First-principles data

1. B20 RhSn(001) surface, 7.7 Å thick layer: DFT (r2SCAN) average nearest-neighbor distance 2.648 Å, slab thickness between the outermost nuclei 6.102 Å, closest atom–atom distance 2.622 Å
2. ordered Li₂S₀.₅Se₀.₅ in R3̄m, #166: PBE+D4 bulk modulus B 38 GPa